[r2SCAN] In4As3Sb (space group R3m), (0001)-plane biaxial strain: -1.5%, cell clamped out of plane: min. optical phonon freq. at Γ (imag. as negative) = 30.18 cm-1